With HSE06+SOC, we obtain for hole carriers in Zn2Sn2SbAs3 (C2, #5) a maximum power factor per unit relaxation time (PF/τ) for Seebeck magnitudes ≥ 100 μV/K at 300 K of 3.9 ×10¹⁰ W/(m K² s), a maximum power factor per unit relaxation time (PF/τ) for Seebeck magnitudes ≥ 100 μV/K at 600 K of 18 ×10¹⁰ W/(m K² s) and a maximum power factor per unit relaxation time (PF/τ) for Seebeck magnitudes ≥ 100 μV/K at 900 K of 44 ×10¹⁰ W/(m K² s).
Calculations on hole carriers in YBiO4 (C2/c, #15) with r²SCAN+SOC (remark: The undoped crystal's own electrons and holes change the coefficient by 10 μV/K or more up to 10¹⁸ per cm³ at 900 K, and the second set's often at heavier doping and lower temperature too. Those values hang on the gap, and on giving electrons and holes the same relaxation time. r2SCAN usually makes a gap too narrow. HSE06 gives these bands a gap of 2.27 eV) yield a (PF/τ)_max (300 K) of 10 ×10¹⁰ W/(m K² s), a (PF/τ)_max (600 K) of 23 ×10¹⁰ W/(m K² s) and a (PF/τ)_max (900 K) of 28 ×10¹⁰ W/(m K² s).
With HSE06+SOC, we obtain for hole carriers in LiSbS2 (C2/c, #15) a maximum power factor per unit relaxation time (PF/τ) for Seebeck magnitudes ≥ 100 μV/K at 900 K of 14 ×10¹⁰ W/(m K² s).
With HSE06+SOC, we obtain for electrons in SrInAlTe4 (P4/nbm) a maximum power factor per unit relaxation time (PF/τ) for Seebeck magnitudes ≥ 100 μV/K at 300 K of 2.4 ×10¹⁰ W/(m K² s), a maximum power factor per unit relaxation time (PF/τ) for Seebeck magnitudes ≥ 100 μV/K at 600 K of 11 ×10¹⁰ W/(m K² s) and a maximum power factor per unit relaxation time (PF/τ) for Seebeck magnitudes ≥ 100 μV/K at 900 K of 29 ×10¹⁰ W/(m K² s).
With HSE06+SOC, we obtain for n-type carriers in half-Heusler TiCoSb a (PF/τ)_max (300 K) of 17 ×10¹⁰ W/(m K² s), a (PF/τ)_max (600 K) of 46 ×10¹⁰ W/(m K² s) and a (PF/τ)_max (900 K) of 75 ×10¹⁰ W/(m K² s).
With r²SCAN+SOC, we obtain for electrons in TiNb2O7 (Cm) a (PF/τ)_max (300 K) of 6.0 ×10¹⁰ W/(m K² s), a (PF/τ)_max (600 K) of 9.9 ×10¹⁰ W/(m K² s) and a (PF/τ)_max (900 K) of 13 ×10¹⁰ W/(m K² s).
With HSE06+SOC, we obtain for n-type carriers in KPt2Se3 (R-3m, #166) a (PF/τ)_max (300 K) of 8.1 ×10¹⁰ W/(m K² s), a (PF/τ)_max (600 K) of 22 ×10¹⁰ W/(m K² s) and a (PF/τ)_max (900 K) of 37 ×10¹⁰ W/(m K² s).
Calculations on electrons in Ca5Al6O14 (Cmc21) with r²SCAN+SOC yield a (PF/τ)_max (300 K) of 2.8 ×10¹⁰ W/(m K² s), a (PF/τ)_max (600 K) of 7.7 ×10¹⁰ W/(m K² s) and a (PF/τ)_max (900 K) of 14 ×10¹⁰ W/(m K² s).
Calculations on holes in TiO(SO4) (Pnma) with r²SCAN+SOC yield a (PF/τ)_max (300 K) of 17 ×10¹⁰ W/(m K² s), a (PF/τ)_max (600 K) of 25 ×10¹⁰ W/(m K² s) and a (PF/τ)_max (900 K) of 29 ×10¹⁰ W/(m K² s).
Calculations on n-type carriers in Sr4RhNbO8 (Cmmm, #65) with HSE06+SOC yield a (PF/τ)_max (300 K) of 9.0 ×10¹⁰ W/(m K² s), a (PF/τ)_max (600 K) of 17 ×10¹⁰ W/(m K² s) and a (PF/τ)_max (900 K) of 25 ×10¹⁰ W/(m K² s).
Calculations on n-type carriers in InCl3 (C2/m, #12) with r²SCAN+SOC yield a (PF/τ)_max (300 K) of 6.0 ×10¹⁰ W/(m K² s), a (PF/τ)_max (600 K) of 14 ×10¹⁰ W/(m K² s) and a (PF/τ)_max (900 K) of 20 ×10¹⁰ W/(m K² s).
With r²SCAN+SOC, we obtain for n-type carriers in Na2SnO3 (C2/c, #15) a (PF/τ)_max (300 K) of 2.4 ×10¹⁰ W/(m K² s), a (PF/τ)_max (600 K) of 6.8 ×10¹⁰ W/(m K² s) and a (PF/τ)_max (900 K) of 12 ×10¹⁰ W/(m K² s).
Calculations on n-type carriers in As2Te2Se (R-3m, #166) with HSE06+SOC yield a (PF/τ)_max (300 K) of 21 ×10¹⁰ W/(m K² s), a (PF/τ)_max (600 K) of 72 ×10¹⁰ W/(m K² s) and a (PF/τ)_max (900 K) of 130 ×10¹⁰ W/(m K² s).
Calculations on n-type carriers in SrCaZnSbAs (Cmc21, #36) with r²SCAN+SOC (remark: The undoped crystal's own electrons and holes change the coefficient by 10 μV/K or more up to 10¹⁸ per cm³ at 900 K, and the second set's often at heavier doping and lower temperature too. Those values hang on the gap, and on giving electrons and holes the same relaxation time. r2SCAN usually makes a gap too narrow. HSE06 gives these bands a gap of 0.83 eV) yield a (PF/τ)_max (300 K) of 4.1 ×10¹⁰ W/(m K² s), a (PF/τ)_max (600 K) of 12 ×10¹⁰ W/(m K² s) and a (PF/τ)_max (900 K) of 24 ×10¹⁰ W/(m K² s).
With r²SCAN+SOC, we obtain for n-type carriers in In(NH3)(NH2)F2 (P21/c, #14) a (PF/τ)_max (300 K) of 2.8 ×10¹⁰ W/(m K² s), a (PF/τ)_max (600 K) of 7.7 ×10¹⁰ W/(m K² s) and a (PF/τ)_max (900 K) of 14 ×10¹⁰ W/(m K² s).
Calculations on n-type carriers in SrP3 (C2/m, #12) with HSE06+SOC yield a (PF/τ)_max (300 K) of 4.7 ×10¹⁰ W/(m K² s), a (PF/τ)_max (600 K) of 18 ×10¹⁰ W/(m K² s) and a (PF/τ)_max (900 K) of 37 ×10¹⁰ W/(m K² s).